[r²SCAN] interstitial O near the interface of amorphous La2O3 on amorphous SiO2, 5.3 Å into the amorphous La2O3 from interface 1, bonded to 3 La + 1 O at charge +2, bonded to 4 La at charge -2 (remark: one site in one model; a metastable level in HSE06; includes a wider rearrangement of the stack; the same calculation in HSE06 missed its lab check): 0/-1 trap level above the valence band edge of amorphous La2O3 = 1.20 eV